First-principles data

Within WC, CsRb3Te2 in P-4m2 is found to have a CBM effective mass of 0.31 m₀.
Within r²SCAN+D3(BJ), Zr3S4Te2 in P3m1 (remark: without LO-TO splitting) is found to have a highest Γ-point phonon frequency of 328 1/cm.
Within LDA, CuAlS₂ in P6₃/mmc, No. 194 (+2.4% uniaxial strain parallel to [112̄0]) is found to have a lowest zone-center optical phonon frequency (negative if imaginary) of 23.03 1/cm, a mean electronic dielectric constant ε∞ of 7.118 and a zero-frequency electronic refractive index (directional average) of 2.668. In the lab, unstrained CuAlS2 (chalcopyrite, I-42d) shows a refractive index of 2.4.
Within r²SCAN, Ni₄Ag in R3̄m, No. 166 (lattice parameters set to Pd₄Ag values) is found to have a net spin moment of 0.67 Bohr magnetons per atom.